Calculated properties

| crystal | symmetry | method | result |
|---|---|---|---|
| UFeSe3 | Cmcm | r2SCAN meta-GGA | electron effective mass along the b axis 8.1 m₀; electron effective mass along the a axis 10 m₀; me* along c 11 m₀ |
| Zr2Np2O5Se2 | I4/mmm | r2SCAN meta-GGA | conduction-band effective mass parallel to the ab plane 0.58 m₀ |
| MnCuTlSe2 | I-4m2 | r2SCAN meta-GGA | conduction-band effective mass parallel to the ab plane 0.30 m₀; me* along c 0.96 m₀ |
| Na2AgAlAs2 | Ibam | r2SCAN meta-GGA | me* along c 0.10 m₀; electron effective mass along the b axis 0.14 m₀; electron effective mass along the a axis 0.19 m₀ |
| CrRbP2Se3S4 | C2 | r2SCAN+rVV10 | electron effective mass along the b axis 2.9 m₀; electron effective mass me* at 10° to [101] 15 m₀; conduction-band effective mass at 23° from the c axis 27 m₀ |
| Hg2Cs3Cl2F5 | I4/mmm | r2SCAN+rVV10 | conduction-band effective mass parallel to the ab plane 0.53 m₀; me* along c 0.42 m₀ |
| AlTl3Cl6 | Cmc21 | r2SCAN+rVV10 | me* along c 0.95 m₀; electron effective mass along the a axis 1.0 m₀; electron effective mass along the b axis 1.1 m₀ |
| MnKRbBr4 | P21/m | r2SCAN+U+rVV10 | electron effective mass me* at 15° to [101] 0.44 m₀; electron effective mass along [10−1] 0.45 m₀; electron effective mass along the b axis 0.46 m₀ |